First-principles data

formula, space group, theory, computed electronic band gap [eV]
rhombohedral CdZn2Ga2O6, R3m, DFT (r2SCAN), 0.75